| formula | space group | system | method | remark | result |
|---|---|---|---|---|---|
| tetragonal Ga3As2P | I-4m2 | (100) surface plane, 8.0 Å thick film | DFT-PBE | - | EA 3.94 eV |
| cubic Mg4SnSiO8 | F-43m | - | DFT-HSE06 | doubtful: it includes the strain energy of another functional's geometry | enthalpy of mixing ΔH_mix from the Fd-3m end members Mg2SiO4 and Mg2SnO4 31.18 meV per atom |
| rhombohedral BiAlO3 | R3c | Ge_Bi defect, 1-in-8 replacement | DFT (LDA) | - | net spin magnetisation per cell 1 Bohr magnetons; maximum site-projected spin moment 0.464 Bohr magnetons |
| CaMnSi | P4/nmm | - | DFT-PBEsol | - | ΔEf -0.38 eV atom⁻¹ |
| rhombohedral CdSnS2 | R3m | sheet, thickness of 2 layers | rev-vdW-DF2 | - | energy of cleavage 0.32 J m⁻² |
| rhombohedral Sb2Se2Te | R3m | sheet, thickness of 2 layers | HSE06@PBE | doubtful | EA 4.05 eV |
| Sc2Pt3Si2 | Pbam | - | DFT-PBEsol | - | near-Fermi-level density of states (DOS, window half-width ≈ 0.4 eV) 0.224 states/eV per atom |
| alpha-quartz SiO2 | P3121 | neutral Li interstitial, 27-atom cell, Si-rich | MACE-MPA-0 (machine-learned potential) | - | E_form -0.75 eV |
| orthorhombic Ga4AlP4As | Imm2 | - | PET-OMat-S (machine-learned potential) | - | cell volume per atom 21.4 Å^3/atom |
| orthorhombic FeCoPd2 | Pmmm | (110) surface plane, 4.4 Å thick film | PW91 | - | calculated bandgap energy 0.00 eV |
| tetragonal Nb4CN2 | I-4m2 | P_N defect (site 2 of 2), 1-in-10 replacement | DFT-PBEsol | - | substitutional energy 3.01 eV |
| trigonal SnSi3 | P3m1 | - | GFN1-xTB (tight binding) | - | elastic tensor component C44 22.23 GPa; Poisson's ratio from the Hill-averaged bulk and shear moduli 0.320; aggregate compressional wave velocity VP 5.715 km s⁻¹; polycrystalline shear wave velocity 2.943 km s⁻¹; elastic Debye temperature θD 339.6 K |
| tetragonal LaAgOS | P4/nmm | - | DFT-PBEsol | - | calculated max. energy gap near EF 1.322 eV; calculated energy separation between the highest filled and lowest empty states 1.322 eV |
| rhombohedral TiNbRu4Al2 | R-3m | V_Ti[0] defect, 32-site supercell | r2SCAN+D3(BJ) | doubtful | near-Fermi-level density of states (DOS, window half-width ≈ 0.4 eV) 0.546 states/eV per atom |
| orthorhombic TiTaAl2 | Pmmm | Nb_Ta defect, 1-in-8 replacement | DFT-PBE | - | near-Fermi-level density of states (DOS, window half-width ≈ 0.4 eV) 0.635 states/eV per atom |
| Mg3ZnGe4O12 | C2 | - | rigid-ion Morse (force field) | - | elastic Debye temperature θD 450.1 K |